Calculated properties

r2SCAN+rVV10 run on a-SiO2 with 4.1 surface OH sites per nm², etch step (*O)3Si(OH) + H2O(g) + H2O(g) → (*O)2Si(OH)2 + *OH + H2O(g) (H2O breaking the Si-O back bond, with a second H2O as the proton's relay), at the Si that starts bonded to O at 1.60, O at 1.63, O at 1.64 and O at 1.64 Å, whose 1.64 Å bond breaks, 1.45 nm² cell (remark: one patch of a glass that a learned potential made; one site of one small amorphous model; the surface is metastable, as it has a lower form) finished: Si-O distance at the transition state (a bond that the reaction forms) = 1.75 Å, O-H distance at the transition state (a bond that the reaction forms, shorter of two) = 1.07 Å, O-H distance at the transition state (a bond that the reaction forms, longer of two) = 1.35 Å, O-H distance at the transition state (a bond that the reaction breaks, shorter of two) = 1.10 Å, O-H distance at the transition state (a bond that the reaction breaks, longer of two) = 1.42 Å, silicon–oxygen separation in the transition state for the bond that breaks = 1.84 Å